1. Si vacancy near the SiO2/4H-SiC(11-20) interface, 6.8 Å into the 4H-SiC from interface 1, at a site bonded to 4 C: r²SCAN (remark: one site in one model; the same calculation in HSE06 missed its lab check) ε(-1/-2) − E_VBM, 4H-SiC 2.10 eV, ε(-2/-3) − E_VBM, 4H-SiC 2.50 eV